{"compound": "free-standing ZrO2 slab (parent phase: antipolar orthorhombic Pbca, orientation: (100), cation layers: 6)", "system": "indexed on a 10.1 × 5.3 × 5.1 Å cell, with 2 × (O replaced by NH) on each face per 27 Å² cell", "method": "HSE06 on r2SCAN+rVV10 geometries", "remark": "not checked against measurements", "surface energy γ (mean of both faces, relative to the crystal and free NH3 and H2O at 0 K) [J/m2]": 2.76, "formation energy relative to bulk monoclinic P21/c and gas-phase NH3 and H2O at 0 K [meV per cation]": 823.0, "parent bulk phase energy with the monoclinic (P21/c) bulk set to zero [meV per cation]": 55.1, "E_sub per O replaced by NH (referenced to the clean slab, NH3 consumed, H2O formed, negative if favored) [eV]": 0.841}
{"compound": "α-quartz SiO2(0001) with 9.7 geminal silanols per nm²", "system": "recoil ejection of Si(OH)2 from the surface, kick along the outward normal to the group Si(OH)2 as a whole, which has 2 Si-O bonds to the surface and whose Si lies 1.00 Å below the highest atom, 1.44 nm² cell at 0 K", "method": "HSE06 on r2SCAN geometries", "remark": "not checked against measurements", "frozen-fragment dissociation energy for loss of neutral Si(OH)2 [eV]": 11.65}
{"compound": "diamond cubic Si", "space_group": "Fd-3m, No. 227", "system": "B(Si)–N(Si) center, in its lowest form at each charge", "method": "HSE06", "formation energy change ΔE_form of the defect in charge state 0 for a -1.5% hydrostatic change in cell volume [meV]": -276, "formation energy change ΔE_form of the defect in charge state 0 for a +1.5% hydrostatic change in cell volume [meV]": 262, "E_f(ε) − E_f(0) for charge state q = 0, biaxial strain ε = -2% in the (001) plane, most favorable orientation [meV]": -491, "E_f(ε) − E_f(0) for charge state q = 0, biaxial strain ε = +2% in the (001) plane, most favorable orientation [meV]": 415, "strain-induced shift in formation energy for the lowest-energy defect orientation, uniaxial stress along [110], -1% strain, q = 0 [meV]": -181, "strain-induced shift in formation energy for the lowest-energy defect orientation, uniaxial stress along [110], +1% strain, q = 0 [meV]": 25}
{"compound": "silicon nitride wet-etch step in which aqueous H3O⁺ breaks the Si-N bond of the model cluster Si(NHSiH3)(NH2)2-NHSiH3 by acid hydrolysis", "system": "3 further explicit waters, etchant at 1 mol/L, associative path", "method": "PBE0-D3(BJ)/SMD//B3LYP-D4", "remark": "this method missed its lab check", "reactant-complex free energy at 25 °C, referenced to the free reactants [kJ mol⁻¹]": -19.1, "free energy of the Si–O bond-forming transition state TS1 relative to the isolated reactants at 25 °C [kJ mol⁻¹]": 2.7, "relative free energy ΔG of the adduct IM1 at 25 °C (separated reactants taken as zero) [kJ mol⁻¹]": -12.4, "free energy of the second transition state (3 hydrogen transfers) with respect to the isolated reactants at 25 °C [kJ mol⁻¹]": -1.5, "ΔG of the second intermediate vs. separated reactants (adduct, 25 °C) [kJ mol⁻¹]": -61.4, "Gibbs free energy of the third intermediate (adduct) relative to the separated reactants at 25 °C [kJ mol⁻¹]": -1.2}
{"compound": "sandwich of non-crystalline Al2O3 between molybdenum (110) slabs enriched in oxygen by 6.2 atoms per nm²", "system": "O atom (bonded to 3 Al at 1.77 to 1.87 Å; 4.7 Å into the amorphous Al2O3 from the electrode's outer plane) in a stack", "method": "LAK ΔSCF on r2SCAN geometries", "remark": "atoms' shifts narrowly missed their lab check; one small model of the interface; the stack has a lower, rebuilt form; the shift's zero is unsure by a few tenths of an eV", "O 1s binding energy shift relative to the average in amorphous Al2O3 at 3 to 5.5 Å from the metal [eV]": 0.10}
{"compound": "hydroxylated monoclinic HfO2(-111) surface (2.3 terminal OH/nm², 2.3 bridging OH/nm²)", "system": "Mo atom (in Cl3MoO; bonded to O and 3 Cl, and to 2 O of the surface) of the adsorbed product of the step O-H* + MoOCl4 → O-MoOCl3* + HCl, coverage 0.76 per nm²", "method": "r2SCAN on r2SCAN+rVV10 geometries", "remark": "the product may have lower forms", "Bader charge on Mo in the ground state [e]": 2.53}
{"compound": "reaction Ru(C2H5)Cp(CO)2* + H* → Ru(C2H5)(CO)2* + CpH* on Ru(0001) precovered with 10.1 H per nm²", "system": "1.59 nm² cell", "method": "harmonic transition-state theory on r2SCAN+rVV10//rev-vdW-DF2", "remark": "the same calculation in rev-vdW-DF2 missed its lab check on clean surfaces' barriers; the layer rearranges into a higher form than its reference, and a lower one may exist; the search may have missed a lower arrangement of the layer; a lower path, on which other bonds change too, may exist; only an estimate, as no saddle converged; may be too fast, as any rise to the separated fragments isn't counted", "log10 of the forward rate coefficient in s⁻¹ per surface site at 200 °C, for unit coverages of the reactants": -12.1, "log10 of the forward rate coefficient in s⁻¹ per surface site at 300 °C, for unit coverages of the reactants": -7.6, "log10 of the forward rate coefficient in s⁻¹ per surface site at 400 °C, for unit coverages of the reactants": -4.4}
{"compound": "Ag at the Cu(111)/Ti(0001) coincidence interface", "system": "one solute atom per 0.66 nm², matched at 4:3 surface cells, rotated by 30°, Ti strained by -0.6% and -0.6%", "method": "r2SCAN", "remark": "not checked against measurements; an idealized interface, with no sites tried inside the Ti; the conductor would break within itself first", "free-surface segregation energy of a substitutional solute in copper, segregated to the Cu fracture surface (negative if bound) [eV]": -0.58}